Q: What does PET-OMat-S (machine-learned potential) give for CaZrSb (P4/nmm, no. 129)?
A: The bulk modulus B0 is 57 GPa.

Q: What does PET-OMat-S (machine-learned potential) give for Sr4N2ClI (R-3m, no. 166)?
A: The bulk modulus B0 is 43 GPa.